Calculated properties

With RPBE, we obtain for N at the Σ5 symmetric tilt grain boundary on the (310) plane with [001] tilt axis in fcc Ir (one solute atom per 0.94 nm²) (remark: the same calculation in r2SCAN missed its lab check) a ΔE_seg for the lowest-energy segregation site, bulk Ir interstitial reference (negative = attractive) of -1.42 eV.

Calculations on N dopant at the coincidence-site-lattice interface between Ir(111) and two stacked graphene sheets (one solute atom per 0.83 nm², matched at 13:16 surface cells, rotated by 13.9°, graphene strained by -0.5% and -0.5%) with RPBE+D4 (remark: not checked against measurements; an idealized interface, with no sites tried inside the graphene) yield a ΔE_seg for the lowest-energy segregation site, bulk Ir interstitial reference (negative = attractive) of -3.24 eV.

With r2SCAN meta-GGA, we obtain for H segregant at the Ta-terminated Ir(111)/WC-type TaN(0001) coincidence interface (one solute atom per 1.02 nm², matched at 16:13 surface cells, rotated by 13.9°, TaN strained by 2.7% and 2.7%) (remark: not checked against measurements; an idealized interface, with no sites tried inside the TaN) a ΔE_seg for the lowest-energy segregation site, bulk Ir interstitial reference (negative = attractive) of -1.33 eV.

With r2SCAN meta-GGA, we obtain for C at the Ir(111)/TiN(111) coincidence interface with Ti-terminated TiN (one solute atom per 1.02 nm², matched at 16:13 surface cells, rotated by 13.9°, TiN strained by 0.8% and 0.8%) (remark: not checked against measurements; an idealized interface, with no sites tried inside the TiN) a ΔE_seg for the lowest-energy segregation site, bulk Ir interstitial reference (negative = attractive) of -2.23 eV.